Relaxed structures from a DFT study of Mn on Si's site in GeSi3 (P-4m2)

They can include metastable forms and reference structures, such as a clean host or a free molecule. Learned potentials proposed many of the starting structures, and made any amorphous part.

A periodic cell (Ge12MnSi35, net moment 3 μB), relaxed in HSE06 with forces of up to 0.12 eV/Å left:
48
Lattice="-3.8855 -7.7711 -5.4926 3.8855 -7.7711 5.4926 -7.7711 3.8855 5.4926" pbc="T T T"
Si -5.985 -5.834 -2.78
Si -1.952 -11.649 -1.407
Si -5.846 -7.761 -1.422
Si -1.911 -7.761 -1.401
Si -5.842 -3.904 -1.425
Si -1.916 -3.9 -1.403
Ge -3.884 -7.76 -0.031
Ge -7.756 -3.88 0.01
Ge -3.881 -3.894 -0.032
Si -3.899 -9.705 1.375
Si -0.021 -9.725 1.436
Si -7.754 -5.833 1.397
Si -3.88 -5.828 1.377
Si 0.01 -5.83 1.413
Si -3.841 -1.951 1.373
Si -7.659 -1.938 1.409
Si 0.028 -1.93 1.425
Mn 0.007 -13.597 1.5
Si -5.828 -9.711 2.744
Si -1.976 -9.716 2.748
Si -5.809 -5.825 2.74
Si -1.944 -5.826 2.737
Si -9.557 -1.945 2.731
Si -5.747 -1.947 2.748
Si -1.926 -1.937 2.74
Si 1.921 -9.734 2.759
Si -9.686 -5.808 2.752
Si 1.947 -5.829 2.755
Si -5.814 -11.654 4.089
Si -5.813 -7.771 4.088
Si -1.952 -7.768 4.078
Si 1.929 -7.778 4.09
Si -5.817 -3.891 4.09
Si -1.949 -3.882 4.076
Si -5.818 -0.002 4.088
Ge -3.877 -7.774 5.502
Ge -0.015 -7.773 5.484
Ge -7.776 -7.73 5.458
Ge -7.757 -3.894 5.501
Ge -3.883 -3.889 5.497
Ge -0.017 -3.883 5.484
Ge -7.754 0.004 5.497
Ge -3.884 -0.01 5.504
Si -3.93 -5.83 6.894
Si -0.112 -5.827 6.877
Si -3.889 -1.953 6.899
Si -2.009 -5.832 8.243
Ge -3.886 -3.913 10.95

A periodic cell (Ge12MnSi35, charge -1, net moment 4 μB), relaxed in HSE06:
48
Lattice="-3.8855 -7.7711 -5.4926 3.8855 -7.7711 5.4926 -7.7711 3.8855 5.4926" pbc="T T T"
Si -5.922 -5.831 -2.701
Si -1.96 -11.636 -1.448
Si -5.866 -7.76 -1.376
Si -1.897 -7.756 -1.376
Si -5.872 -3.899 -1.376
Si -1.905 -3.883 -1.37
Ge -3.879 -7.765 -0.018
Ge 0.018 -7.813 0.033
Ge -3.884 -3.87 -0.018
Ge -7.787 -3.85 0.036
Ge 0.013 -3.84 0.034
Si -0.018 -9.802 1.395
Si -3.88 -9.711 1.379
Si -7.771 -5.82 1.4
Si -3.868 -5.816 1.374
Si 0.004 -5.831 1.394
Si -3.849 -1.944 1.403
Si 0.021 -1.852 1.398
Mn 0.003 -13.607 1.466
Si -7.736 -1.924 1.452
Si 1.916 -9.76 2.728
Si -5.816 -9.716 2.729
Si -9.709 -5.785 2.748
Si -5.804 -5.809 2.716
Si -1.937 -5.828 2.744
Si 1.924 -5.838 2.747
Si -1.954 -9.737 2.754
Si -9.622 -1.93 2.808
Si -5.783 -1.936 2.751
Si -1.916 -1.917 2.754
Si -5.804 -11.678 4.047
Si -5.809 -7.753 4.045
Si 1.921 -7.809 4.045
Si -1.936 -7.78 4.085
Si -5.824 -3.888 4.088
Si -1.93 -3.878 4.082
Si -5.826 0.007 4.098
Ge -7.774 -7.803 5.379
Ge -3.885 -7.789 5.49
Ge 0.01 -7.779 5.491
Ge -3.881 -3.889 5.49
Ge 0.009 -3.896 5.493
Ge -3.898 -0.019 5.529
Si -3.917 -5.842 6.878
Si -0.032 -5.843 6.899
Si -3.9 -1.964 6.91
Si -1.971 -5.849 8.204
Ge -3.886 -3.86 10.861

A periodic cell (Ge12MnSi35, charge +3), relaxed in HSE06:
48
Lattice="-3.8855 -7.7711 -5.4926 3.8855 -7.7711 5.4926 -7.7711 3.8855 5.4926" pbc="T T T"
Si -1.955 -5.805 -2.764
Si -5.818 -5.814 -2.741
Si -1.937 -11.643 -1.365
Si -5.821 -7.761 -1.39
Si -1.956 -7.76 -1.399
Si -5.811 -3.87 -1.392
Si -1.963 -3.858 -1.397
Ge -3.887 -11.631 -0.007
Ge 0.016 -11.642 0.033
Ge -3.881 -7.769 -0.012
Ge -0.008 -7.751 -0.012
Ge -11.644 -3.891 0.001
Ge -7.76 -3.878 -0.017
Ge -3.882 -3.868 -0.006
Mn -0.002 -13.615 1.381
Si -3.882 -9.688 1.448
Si -0.005 -9.694 1.445
Si -7.77 -5.818 1.425
Si -3.876 -5.81 1.441
Si 0.002 -5.81 1.415
Si -7.777 -1.927 1.404
Si -3.893 -1.93 1.431
Si -0.009 -1.939 1.433
Si -9.71 -5.83 2.743
Si -5.825 -5.828 2.744
Si -1.93 -5.818 2.744
Si -5.834 -1.927 2.742
Si -1.951 -1.936 2.748
Si -5.829 -9.703 2.754
Si -1.942 -9.69 2.763
Si 1.946 -9.681 2.753
Si 1.94 -5.807 2.75
Si -5.813 -11.642 4.104
Si -5.809 -7.766 4.115
Si -1.94 -7.753 4.12
Si 1.938 -7.743 4.12
Si -5.84 -3.869 4.105
Si -1.948 -3.868 4.114
Si -5.841 0.013 4.098
Ge -3.876 -7.742 5.488
Ge 0.003 -7.748 5.491
Ge -3.893 -3.871 5.471
Ge -7.78 0.01 5.475
Ge -3.896 0.003 5.465
Si -3.889 -5.807 6.927
Si 0.012 -5.808 6.912
Si -3.891 -1.926 6.935
Si -1.937 -5.804 8.242

A periodic cell (Ge12MnSi35, charge -3, net moment 2 μB), relaxed in HSE06 with forces of up to 0.10 eV/Å left:
48
Lattice="-3.8855 -7.7711 -5.4926 3.8855 -7.7711 5.4926 -7.7711 3.8855 5.4926" pbc="T T T"
Si -5.914 -5.826 -2.704
Si -1.972 -11.64 -1.471
Si -5.864 -7.76 -1.393
Si -1.887 -7.758 -1.378
Si -5.871 -3.893 -1.39
Si -1.899 -3.882 -1.367
Ge -7.779 -7.781 0.035
Ge -3.874 -7.763 -0.016
Ge 0.031 -7.817 0.048
Ge -7.784 -3.855 0.037
Ge -3.881 -3.876 -0.007
Ge 0.026 -3.829 0.05
Si -0.006 -9.823 1.392
Si -3.882 -9.71 1.376
Si -7.771 -5.819 1.408
Si -3.881 -5.824 1.383
Si -0.009 -5.827 1.405
Si -3.86 -1.945 1.41
Si 0.02 -1.829 1.399
Mn 0.019 -13.612 1.483
Si -7.74 -1.93 1.454
Si 1.929 -9.768 2.736
Si -5.818 -9.717 2.718
Si -1.945 -9.738 2.743
Si -5.807 -5.814 2.735
Si -1.943 -5.831 2.744
Si 1.92 -5.836 2.738
Si -1.915 -1.917 2.75
Si -9.704 -5.777 2.752
Si -9.608 -1.93 2.826
Si -5.786 -1.936 2.755
Si -5.812 -11.665 4.039
Si -5.815 -7.769 4.045
Si 1.902 -7.802 4.026
Si -1.94 -7.784 4.066
Si -5.819 -3.887 4.079
Si -1.93 -3.877 4.062
Si -5.826 0.005 4.082
Ge -7.79 -7.838 5.378
Ge -3.88 -7.793 5.498
Ge 0.001 -7.778 5.5
Ge -3.872 -3.888 5.496
Ge 0.007 -3.896 5.494
Si -3.914 -5.843 6.88
Si -0.038 -5.837 6.906
Si -3.907 -1.956 6.903
Si -1.969 -5.847 8.217
Ge -3.9 -3.829 10.856

A periodic cell (Ge12MnSi35, charge -3, net moment 4 μB), relaxed in HSE06 with forces of up to 0.14 eV/Å left:
48
Lattice="-3.8855 -7.7711 -5.4926 3.8855 -7.7711 5.4926 -7.7711 3.8855 5.4926" pbc="T T T"
Si -5.924 -5.838 -2.692
Si -1.929 -11.621 -1.438
Si -5.852 -7.765 -1.396
Si -1.892 -7.742 -1.396
Si -5.89 -3.897 -1.4
Si -1.89 -3.88 -1.374
Ge -3.875 -11.663 -0.001
Ge -7.76 -7.796 0.04
Ge -3.871 -7.767 -0.017
Ge 0.007 -7.788 0.042
Ge -3.886 -3.873 -0.026
Ge -7.807 -3.849 0.026
Ge 0.032 -3.869 0.051
Si -0.002 -9.753 1.349
Si -3.902 -9.709 1.391
Si -7.763 -5.811 1.399
Si -3.869 -5.814 1.369
Si 0.016 -5.842 1.402
Si -7.761 -1.933 1.448
Si -3.854 -1.942 1.399
Si 0.035 -1.9 1.358
Mn -0.003 -13.61 1.46
Si 1.911 -9.753 2.721
Si -1.941 -9.73 2.729
Si -9.714 -5.785 2.742
Si -5.796 -5.813 2.732
Si -1.935 -5.837 2.743
Si -5.793 -1.925 2.743
Si -1.902 -1.917 2.734
Si -5.838 -9.712 2.758
Si 1.926 -5.843 2.777
Si -9.637 -1.915 2.819
Si 1.948 -7.83 4.044
Si -5.86 -11.684 4.063
Si -1.924 -7.789 4.071
Si -5.828 -7.742 4.064
Si -5.84 -3.877 4.077
Si -1.94 -3.875 4.069
Si -5.807 0.006 4.089
Ge -7.771 -7.777 5.436
Ge -3.875 -7.787 5.489
Ge 0.027 -7.783 5.483
Ge -3.893 -3.89 5.488
Si -0.025 -5.854 6.892
Si -3.91 -5.839 6.876
Si -3.912 -1.969 6.913
Si -1.957 -5.842 8.21
Ge -3.913 -3.896 10.93

A periodic cell (Ge12MnSi35, charge +3, net moment 2 μB), relaxed in HSE06:
48
Lattice="-3.8855 -7.7711 -5.4926 3.8855 -7.7711 5.4926 -7.7711 3.8855 5.4926" pbc="T T T"
Si -5.957 -5.833 -2.664
Si -1.961 -11.654 -1.407
Si -5.828 -7.796 -1.377
Si -1.941 -7.791 -1.387
Si -5.825 -3.868 -1.384
Si -1.944 -3.857 -1.384
Ge -3.879 -7.77 -0.012
Ge -7.769 -3.888 -0.004
Ge -3.879 -3.881 -0.017
Mn -0.011 -13.607 1.39
Si -3.891 -9.703 1.42
Si -0.011 -9.706 1.446
Si -7.753 -5.836 1.411
Si -3.864 -5.816 1.414
Si -0.002 -5.828 1.408
Si -3.872 -1.952 1.419
Si 0.01 -1.952 1.437
Si -7.743 -1.936 1.402
Si -5.837 -9.716 2.728
Si -1.957 -9.704 2.745
Si -9.694 -5.827 2.724
Si -5.806 -5.827 2.72
Si -1.931 -5.83 2.739
Si 1.935 -5.831 2.736
Si -5.804 -1.94 2.735
Si -1.938 -1.949 2.737
Si -9.602 -1.936 2.808
Si -5.796 -11.66 4.074
Si -5.788 -7.769 4.076
Si -1.942 -7.768 4.104
Si 1.921 -7.774 4.087
Si -5.829 -3.886 4.089
Si -1.945 -3.883 4.101
Si -5.827 0 4.089
Ge -7.757 -7.639 5.392
Ge -7.762 3.754 5.388
Ge -3.874 -7.76 5.483
Ge 0 -7.786 5.479
Ge -7.764 -3.885 5.475
Ge -3.889 -3.889 5.466
Ge -0.003 -3.876 5.479
Ge -7.762 -0.001 5.474
Ge -3.895 -0.017 5.481
Si -3.897 -5.822 6.905
Si -0.022 -5.837 6.881
Si -3.902 -1.954 6.916
Si -5.828 -5.83 8.22
Si -1.953 -5.833 8.216

A periodic cell (Ge12MnSi35, charge -2, net moment 3 μB), relaxed in HSE06:
48
Lattice="-3.8855 -7.7711 -5.4926 3.8855 -7.7711 5.4926 -7.7711 3.8855 5.4926" pbc="T T T"
Si -1.936 -9.665 -2.738
Si -5.937 -5.831 -2.683
Si -1.96 -11.643 -1.461
Si -5.859 -7.758 -1.377
Si -1.892 -7.753 -1.383
Si -5.882 -3.895 -1.378
Si -1.899 -3.872 -1.365
Ge -7.776 -7.788 0.041
Ge -3.87 -7.758 -0.015
Ge 0.014 -7.823 0.041
Ge -7.798 -3.857 0.038
Ge -3.886 -3.87 -0.015
Ge 0.021 -3.829 0.048
Si -0.007 -9.822 1.387
Si -3.882 -9.71 1.371
Si -7.766 -5.82 1.407
Si -3.872 -5.812 1.376
Si 0.002 -5.836 1.39
Si -7.745 -1.928 1.443
Si -3.861 -1.946 1.412
Si 0.023 -1.828 1.397
Mn 0.004 -13.611 1.497
Si 1.924 -9.762 2.729
Si -5.82 -9.716 2.721
Si -1.95 -9.743 2.745
Si -5.8 -5.812 2.735
Si -1.938 -5.838 2.748
Si 1.921 -5.842 2.742
Si -9.608 -1.919 2.83
Si -5.8 -1.93 2.759
Si -1.919 -1.907 2.755
Si -5.817 -11.668 4.04
Si -5.807 -7.766 4.042
Si 1.913 -7.808 4.031
Si -1.928 -7.791 4.076
Si -5.831 -3.887 4.083
Si -1.93 -3.877 4.067
Si -5.82 0.011 4.095
Ge -7.774 -7.838 5.369
Ge -3.878 -7.786 5.491
Ge 0.013 -7.788 5.495
Ge -3.882 -3.888 5.484
Ge 0.01 -3.895 5.489
Si -3.907 -5.836 6.874
Si -0.029 -5.846 6.89
Si -3.904 -1.966 6.9
Si -1.96 -5.847 8.21
Ge -3.899 -3.833 10.853

A periodic cell (Ge12MnSi35, charge -2, net moment 5 μB), relaxed in HSE06:
48
Lattice="-3.8855 -7.7711 -5.4926 3.8855 -7.7711 5.4926 -7.7711 3.8855 5.4926" pbc="T T T"
Si -5.917 -5.833 -2.7
Si -1.926 -11.622 -1.427
Si -5.858 -7.762 -1.394
Si -1.895 -7.746 -1.392
Si -5.876 -3.896 -1.396
Si -1.895 -3.886 -1.382
Ge -3.868 -11.664 0
Ge -3.877 -7.766 -0.017
Ge 0.013 -7.78 0.037
Ge -7.794 -3.852 0.023
Ge -3.881 -3.873 -0.03
Ge 0.016 -3.871 0.043
Mn -0.004 -13.607 1.441
Si -3.898 -9.71 1.395
Si -0.003 -9.741 1.355
Si -7.763 -5.818 1.398
Si -3.87 -5.81 1.374
Si 0.016 -5.829 1.401
Si -3.853 -1.951 1.398
Si -7.762 -1.929 1.446
Si 0.036 -1.917 1.363
Si 1.911 -9.751 2.719
Si -1.94 -9.73 2.729
Si -9.712 -5.796 2.739
Si -5.8 -5.816 2.727
Si -1.936 -5.833 2.742
Si -5.795 -1.931 2.735
Si -1.904 -1.926 2.731
Si -5.838 -9.714 2.752
Si 1.927 -5.84 2.773
Si -9.645 -1.92 2.806
Si -5.847 -11.685 4.071
Si -1.936 -7.788 4.085
Si 1.951 -7.827 4.055
Si -5.841 -7.742 4.07
Si -5.827 -3.877 4.084
Si -1.924 -3.878 4.076
Si -5.824 0.002 4.095
Ge -7.775 -7.753 5.447
Ge -3.892 -7.785 5.488
Ge 0.023 -7.782 5.486
Ge -3.879 -3.89 5.485
Ge -3.888 -0.021 5.522
Si -3.91 -5.841 6.881
Si -0.022 -5.846 6.896
Si -3.911 -1.962 6.91
Si -1.958 -5.838 8.208
Ge -3.904 -3.913 10.934

A periodic cell (Ge12MnSi35, charge +1, net moment 2 μB), relaxed in DD-RSH-CAM:
48
Lattice="-3.8855 -7.7711 -5.4926 3.8855 -7.7711 5.4926 -7.7711 3.8855 5.4926" pbc="T T T"
Si -6.003 -5.832 -2.635
Si -1.962 -11.651 -1.44
Si -5.832 -7.797 -1.38
Si -1.934 -7.801 -1.38
Si -5.829 -3.865 -1.383
Si -1.935 -3.847 -1.378
Ge -3.884 -11.643 -0.005
Ge -3.882 -7.764 0.011
Ge -7.777 -3.888 0.019
Ge -3.878 -3.879 0.006
Mn -0.009 -13.595 1.416
Si -3.89 -9.711 1.401
Si -0.012 -9.73 1.425
Si -7.755 -5.84 1.399
Si -3.868 -5.818 1.396
Si -0.003 -5.832 1.406
Si -7.733 -1.932 1.397
Si -3.866 -1.945 1.409
Si 0.013 -1.926 1.419
Si -5.836 -9.714 2.734
Si -1.957 -9.714 2.748
Si -9.701 -5.814 2.728
Si -5.806 -5.815 2.727
Si 1.936 -5.838 2.74
Si -1.931 -1.941 2.747
Si -1.938 -5.827 2.75
Si -5.798 -1.94 2.751
Si -9.552 -1.936 2.861
Si -5.798 -11.665 4.055
Si -5.795 -7.762 4.053
Si -1.943 -7.772 4.082
Si 1.914 -7.788 4.059
Si -5.822 -3.889 4.079
Si -1.939 -3.883 4.081
Si -5.823 0.007 4.076
Ge -7.766 -7.651 5.373
Ge -3.88 -7.766 5.492
Ge -0.002 -7.795 5.486
Ge -7.755 -3.895 5.499
Ge -3.882 -3.886 5.487
Ge -7.753 0.006 5.5
Ge -3.898 -0.019 5.509
Si -3.9 -5.826 6.883
Si -0.031 -5.836 6.853
Si -3.899 -1.96 6.901
Si -5.834 -5.845 8.216
Si -1.955 -5.838 8.212
Ge -3.884 -3.996 10.869

A periodic cell (Ge12MnSi35, net moment 3 μB), relaxed in DD-RSH-CAM:
48
Lattice="-3.8855 -7.7711 -5.4926 3.8855 -7.7711 5.4926 -7.7711 3.8855 5.4926" pbc="T T T"
Si -6.02 -5.835 -2.725
Si -1.963 -11.652 -1.423
Si -5.849 -7.772 -1.417
Si -1.9 -7.767 -1.395
Si -5.849 -3.893 -1.419
Si -1.906 -3.881 -1.393
Ge -3.88 -7.748 -0.032
Ge -7.76 -3.882 0.022
Ge -3.878 -3.895 -0.034
Si -3.906 -9.696 1.374
Si -0.023 -9.734 1.432
Si -7.746 -5.837 1.41
Si -3.869 -5.819 1.385
Si 0.009 -5.829 1.41
Si -3.844 -1.96 1.384
Si -7.677 -1.936 1.422
Si 0.037 -1.919 1.426
Mn 0.007 -13.594 1.498
Si -5.838 -9.713 2.732
Si -1.981 -9.717 2.738
Si 1.914 -9.735 2.746
Si -5.795 -5.823 2.739
Si -1.936 -5.83 2.743
Si -5.758 -1.945 2.744
Si -1.921 -1.938 2.732
Si -9.685 -5.807 2.751
Si 1.938 -5.838 2.754
Si -9.53 -1.935 2.791
Si -5.805 -11.655 4.075
Si -5.804 -7.773 4.072
Si -1.954 -7.776 4.077
Si 1.915 -7.788 4.075
Si -5.817 -3.889 4.086
Si -1.946 -3.88 4.071
Si -5.817 0.002 4.081
Ge -7.776 -7.681 5.403
Ge -3.879 -7.773 5.509
Ge -0.016 -7.786 5.489
Ge -7.754 -3.899 5.512
Ge -3.882 -3.89 5.497
Ge -0.016 -3.881 5.49
Ge -7.748 0.014 5.509
Ge -3.885 -0.012 5.508
Si -3.929 -5.828 6.901
Si -0.097 -5.835 6.876
Si -3.904 -1.954 6.901
Si -1.997 -5.831 8.23
Ge -3.892 -3.961 10.898

A periodic cell (Ge12MnSi35, charge -1, net moment 4 μB), relaxed in DD-RSH-CAM:
48
Lattice="-3.8855 -7.7711 -5.4926 3.8855 -7.7711 5.4926 -7.7711 3.8855 5.4926" pbc="T T T"
Si -5.96 -5.832 -2.671
Si -1.965 -11.637 -1.459
Si -5.865 -7.766 -1.377
Si -1.888 -7.757 -1.379
Si -5.875 -3.891 -1.377
Si -1.898 -3.869 -1.369
Ge -3.874 -11.668 0.003
Ge -3.874 -7.753 -0.02
Ge 0.017 -7.812 0.042
Ge -7.786 -3.857 0.042
Ge -3.879 -3.872 -0.019
Ge 0.015 -3.835 0.042
Si -0.016 -9.799 1.398
Si -3.891 -9.705 1.375
Si -7.76 -5.826 1.413
Si -3.862 -5.81 1.384
Si 0.003 -5.827 1.398
Si -3.858 -1.95 1.41
Si 0.027 -1.856 1.408
Mn 0.003 -13.608 1.473
Si -7.738 -1.925 1.453
Si 1.917 -9.76 2.718
Si -5.829 -9.717 2.719
Si -1.962 -9.74 2.74
Si -9.703 -5.785 2.748
Si -5.792 -5.811 2.724
Si 1.919 -5.843 2.746
Si -1.919 -1.916 2.745
Si -1.933 -5.834 2.751
Si -9.587 -1.92 2.839
Si -5.791 -1.934 2.751
Si -5.801 -11.673 4.043
Si -5.807 -7.759 4.039
Si 1.911 -7.816 4.034
Si -1.937 -7.792 4.082
Si -5.826 -3.885 4.087
Si -1.924 -3.875 4.074
Si -5.827 0.01 4.093
Ge -7.776 -7.76 5.353
Ge -3.887 -7.785 5.492
Ge 0.01 -7.788 5.493
Ge -3.877 -3.89 5.485
Ge -3.897 -0.018 5.528
Si -3.911 -5.837 6.883
Si -0.033 -5.849 6.897
Si -3.912 -1.963 6.907
Si -1.963 -5.843 8.202
Ge -3.894 -3.909 10.835

A periodic cell (Ge12MnSi35, charge +3), relaxed in DD-RSH-CAM with forces of up to 0.15 eV/Å left:
48
Lattice="-3.8855 -7.7711 -5.4926 3.8855 -7.7711 5.4926 -7.7711 3.8855 5.4926" pbc="T T T"
Si -6.024 -5.981 -2.578
Si -1.944 -11.648 -1.431
Si -1.97 -7.785 -1.414
Si -5.785 -3.92 -1.409
Si -1.976 -3.838 -1.41
Si -5.824 -7.915 -1.321
Ge -3.865 -11.657 -0.002
Ge -3.867 -7.795 0.034
Ge -7.781 -3.918 -0.012
Ge -3.873 -3.905 0.015
Ge -0.01 -15.4 0.107
Si -3.868 -9.746 1.413
Si -7.744 -5.846 1.403
Si -3.847 -5.845 1.4
Si 0.005 -5.823 1.428
Si -3.893 -1.957 1.415
Si -7.762 -1.94 1.382
Si -0.014 -1.89 1.421
Si 0.022 -9.706 1.483
Mn -0.287 -13.008 1.645
Si -5.822 -9.712 2.728
Si -9.707 -5.796 2.702
Si -5.791 -5.784 2.707
Si -9.691 -1.952 2.73
Si -1.95 -2.003 2.744
Si -1.95 -9.735 2.761
Si -1.926 -5.856 2.757
Si -5.828 -1.944 2.757
Si -5.697 -7.749 4.012
Si -5.856 -11.599 4.138
Si -1.922 -7.792 4.096
Si -5.804 -3.887 4.084
Si -1.925 -3.927 4.09
Si -5.828 0.013 4.077
Si 1.954 -7.714 4.154
Ge -7.67 -7.511 5.258
Ge -7.761 -3.867 5.445
Ge -3.847 -7.76 5.508
Ge -0.003 -7.798 5.507
Ge -3.865 -3.887 5.487
Ge -7.772 0.004 5.454
Ge -3.917 -0.023 5.517
Si -3.878 -5.812 6.895
Si -0.039 -5.837 6.886
Si -3.884 -1.973 6.906
Si -5.813 -1.937 8.233
Si -5.781 -5.787 8.264
Si -1.976 -5.794 8.278

A periodic cell (Ge12MnSi35, charge +3, net moment 4 μB), relaxed in DD-RSH-CAM with forces of up to 0.15 eV/Å left:
48
Lattice="-3.8855 -7.7711 -5.4926 3.8855 -7.7711 5.4926 -7.7711 3.8855 5.4926" pbc="T T T"
Si -6.224 -5.835 -2.478
Si -1.978 -11.646 -1.44
Si -5.81 -7.822 -1.359
Si -1.932 -7.808 -1.373
Si -5.788 -3.831 -1.382
Si -1.935 -3.844 -1.376
Ge -3.891 -11.617 -0.009
Ge -3.867 -7.747 0.02
Ge -7.787 -3.904 0.015
Ge -3.86 -3.879 0.024
Si -3.891 -9.698 1.4
Si -7.737 -5.839 1.409
Si -3.861 -5.815 1.412
Si -0.005 -5.825 1.431
Si -7.703 -1.929 1.403
Si -3.863 -1.93 1.416
Si 0.008 -1.905 1.431
Mn -0.064 -13.456 1.534
Si -0.009 -9.722 1.487
Si -5.83 -9.701 2.729
Si -9.697 -5.797 2.712
Si -5.8 -5.798 2.728
Si -1.935 -1.952 2.743
Si -1.975 -9.68 2.751
Si -1.937 -5.817 2.756
Si -5.78 -1.941 2.761
Si -9.516 -1.95 2.866
Si -5.811 -11.631 4.077
Si -5.765 -7.759 4.058
Si -1.95 -7.749 4.097
Si 1.916 -7.746 4.086
Si -5.805 -3.887 4.091
Si -1.94 -3.882 4.09
Si -5.813 0.015 4.084
Ge -7.759 -7.517 5.295
Ge -3.875 -7.764 5.507
Ge -0.014 -7.787 5.49
Ge -7.745 -3.883 5.477
Ge -3.874 -3.886 5.491
Ge -7.748 0.002 5.482
Ge -3.906 -0.014 5.523
Si -0.066 -5.812 6.845
Si -3.906 -5.82 6.888
Si -3.886 -1.965 6.907
Si -5.812 -5.825 8.243
Si -1.993 -5.823 8.246
Si -5.827 -1.938 8.223
Ge -3.891 -3.927 10.916

A periodic cell (Ge12MnSi35, charge -3, net moment 2 μB), relaxed in DD-RSH-CAM:
48
Lattice="-3.8855 -7.7711 -5.4926 3.8855 -7.7711 5.4926 -7.7711 3.8855 5.4926" pbc="T T T"
Si -5.96 -5.836 -2.673
Si -1.971 -11.626 -1.492
Si -5.87 -7.767 -1.381
Si -1.879 -7.761 -1.377
Si -5.88 -3.895 -1.389
Si -1.887 -3.868 -1.362
Ge -3.869 -7.76 -0.012
Ge -3.879 -3.868 -0.014
Ge -7.786 -3.846 0.049
Ge 0.03 -7.818 0.059
Ge 0.03 -3.832 0.064
Si -0.031 -9.822 1.396
Si -3.903 -9.716 1.374
Si -7.76 -5.823 1.407
Si -3.86 -5.813 1.38
Si -0.004 -5.829 1.417
Si -3.854 -1.942 1.41
Si 0.02 -1.831 1.404
Mn 0.018 -13.606 1.493
Si -7.73 -1.92 1.467
Si 1.907 -9.776 2.718
Si -5.827 -9.718 2.733
Si -1.969 -9.744 2.743
Si -9.699 -5.767 2.737
Si -5.788 -5.801 2.723
Si -1.915 -1.912 2.75
Si -1.932 -5.832 2.757
Si 1.92 -5.841 2.755
Si -5.774 -1.933 2.755
Si -9.568 -1.922 2.859
Si -5.803 -11.681 4.028
Si -5.808 -7.752 4.028
Si 1.906 -7.823 4.011
Si -1.947 -7.792 4.064
Si -5.825 -3.883 4.074
Si -1.931 -3.871 4.06
Si -5.83 0.01 4.075
Ge -7.785 -7.782 5.34
Ge -3.885 -7.786 5.504
Ge 0.009 -7.784 5.486
Ge -3.876 -3.89 5.495
Ge 0.015 -3.904 5.488
Ge -3.901 -0.027 5.536
Si -3.922 -5.839 6.891
Si -0.041 -5.847 6.896
Si -3.915 -1.968 6.918
Si -1.964 -5.853 8.2
Ge -3.898 -3.882 10.826

A periodic cell (Ge12MnSi35, charge -3, net moment 4 μB), relaxed in DD-RSH-CAM:
48
Lattice="-3.8855 -7.7711 -5.4926 3.8855 -7.7711 5.4926 -7.7711 3.8855 5.4926" pbc="T T T"
Si -5.962 -5.838 -2.662
Si -1.932 -11.617 -1.452
Si -5.867 -7.772 -1.388
Si -1.886 -7.749 -1.387
Si -5.89 -3.892 -1.392
Si -1.887 -3.874 -1.371
Ge -3.867 -11.667 -0.004
Ge -3.876 -7.764 -0.016
Ge -3.883 -3.872 -0.025
Ge -7.805 -3.844 0.036
Ge 0.016 -7.79 0.05
Ge 0.028 -3.86 0.058
Si -0.013 -9.762 1.352
Si -3.905 -9.713 1.386
Si -7.759 -5.814 1.399
Si -3.863 -5.809 1.372
Si 0.017 -5.833 1.406
Si -3.851 -1.943 1.397
Si 0.036 -1.89 1.361
Mn -0.003 -13.607 1.472
Si -7.749 -1.922 1.452
Si 1.905 -9.765 2.713
Si -1.953 -9.738 2.731
Si -9.712 -5.782 2.74
Si -5.79 -5.805 2.729
Si -5.786 -1.929 2.747
Si -1.904 -1.918 2.735
Si -5.838 -9.715 2.758
Si -1.933 -5.832 2.752
Si 1.925 -5.844 2.78
Si -9.6 -1.915 2.847
Si -5.842 -11.69 4.049
Si 1.94 -7.84 4.029
Si -5.83 -7.737 4.044
Si -1.935 -7.794 4.066
Si -5.829 -3.876 4.077
Si -1.928 -3.871 4.066
Si -5.816 0.004 4.088
Ge -7.772 -7.762 5.411
Ge -3.888 -7.786 5.484
Ge 0.022 -7.784 5.477
Ge -3.882 -3.889 5.489
Ge -3.89 -0.031 5.541
Si -0.029 -5.854 6.887
Si -3.912 -5.843 6.876
Si -3.912 -1.971 6.919
Si -1.958 -5.848 8.207
Ge -3.908 -3.903 10.897

A periodic cell (Ge12MnSi35, charge +3, net moment 2 μB), relaxed in DD-RSH-CAM with forces of up to 0.12 eV/Å left:
48
Lattice="-3.8855 -7.7711 -5.4926 3.8855 -7.7711 5.4926 -7.7711 3.8855 5.4926" pbc="T T T"
Si -6.009 -5.834 -2.631
Si -1.971 -11.654 -1.425
Si -5.83 -7.802 -1.373
Si -1.935 -7.793 -1.383
Si -5.829 -3.862 -1.379
Si -1.941 -3.847 -1.379
Ge -3.888 -11.646 -0.009
Ge -3.877 -7.763 -0.009
Ge -7.77 -3.887 0.008
Ge -3.878 -3.881 -0.013
Mn -0.014 -13.61 1.405
Si -3.896 -9.701 1.417
Si -7.748 -5.839 1.414
Si -3.86 -5.813 1.417
Si -0.004 -5.828 1.409
Si -3.867 -1.954 1.423
Si -7.731 -1.931 1.408
Si -0.016 -9.721 1.457
Si 0.016 -1.938 1.45
Si -5.843 -9.715 2.721
Si -1.967 -9.707 2.745
Si -9.686 -5.819 2.725
Si -5.801 -5.823 2.72
Si -1.93 -5.831 2.744
Si 1.933 -5.833 2.732
Si -5.795 -1.94 2.739
Si -1.936 -1.948 2.74
Si -9.554 -1.931 2.845
Si -5.784 -11.659 4.06
Si -5.779 -7.77 4.062
Si -1.942 -7.77 4.098
Si 1.907 -7.776 4.07
Si -5.827 -3.888 4.084
Si -1.941 -3.883 4.095
Si -5.826 0.003 4.084
Ge -7.758 -7.607 5.348
Ge -3.873 -7.76 5.486
Ge -0.002 -7.794 5.481
Ge -7.759 -3.894 5.481
Ge -3.886 -3.89 5.466
Ge -7.76 0.009 5.479
Ge -3.897 -0.019 5.486
Si -3.902 -5.821 6.904
Si -0.035 -5.841 6.88
Si -3.907 -1.958 6.913
Si -5.83 -5.836 8.216
Si -1.96 -5.837 8.212
Ge -3.879 -4.054 10.832
